DFT results

r2SCAN predicts that Mg₂O₃Zn (P3̄m1) has a lattice parameter a of 2.992 Å and a lattice parameter c of 7.306 Å. PBE predicts that InBP2 (P-4m2) has a lattice parameter a of 3.593 Å and a lattice parameter c of 5.600 Å. PBEsol gives Hg substituting for Al in GaAlP2 (P3m1) (1 in 9) a lattice parameter a of 3.849 Å, a lattice parameter c of 6.380 Å, a ⟨d⟩ from the doped site to its 4 NNs of 2.492 Å and a ΔV/V (per-atom volumes) of 0.889 %. PBEsol predicts that C₄Ge₂Si₅Sn (P3m1) has a lattice parameter a of 3.362 Å and a lattice parameter c of 17.36 Å. PBEsol gives BeMgO₂ (P3m1) a lattice parameter a of 3.006 Å, a lattice parameter c of 4.817 Å, a volumetric mass density of 2.877 g/cm³, an average nearest-neighbor distance of 1.718 Å and a shortest nearest-neighbor distance of 1.588 Å. PBEsol predicts that CeLaRu₄ (F4̄3m) has a lattice parameter a of 7.525 Å. PBE+D3(BJ) predicts that I replacing S (IS) (site 1 of 2) in S₂Se₄Sn₃ (Cm) (1-in-6 replacement) has a lattice parameter a of 13.93 Å, a unit-cell parameter b of 3.802 Å, a lattice parameter c of 8.989 Å, a ⟨d⟩ from the doped site to its 3 NNs of 3.054 Å and a ΔV/V (per-atom volumes) of 4.503 %. PBE predicts that Rb2FCl (Pma2) has a lattice parameter a of 6.301 Å, a unit-cell parameter b of 6.451 Å, a lattice parameter c of 6.505 Å, a volumetric mass density of 2.831 g/cm³, an average nearest-neighbor distance of 2.856 Å and an average nearest-neighbor distance for rubidium atoms of 2.757 Å.